With PBE+D3(BJ), we obtain for Mo2S5Se3TaW (space group Pm) a density ρ of 7.085 g/cm3, an average nearest-neighbor distance of 2.443 Å, a cell parameter a of 5.604 Å, a lattice parameter b of 3.239 Å, a lattice parameter c of 12.32 Å and a ∠(a, c) of the conventional cell of 90.75 deg.
Calculations on CrMnTe2 (space group P4/mmm) with DFT-LDA yield a mean density of states in a window of roughly ±0.2 eV centred on E_F of 0.545 states/eV per atom, a Fermi-surface average of v_F of 5.468 10⁵ m/s, a spin polarization near E_F of 13.44 % and a max. atomic spin moment m_s of 4.325 Bohr magnetons.